First-principles data

Formula & Space group & System & Method & Surface energy [J/m²] \\
\hline
ThGe & P6$_{3}$/mmc & (21$\bar{3}$0) facet & r²SCAN & 0.8 \\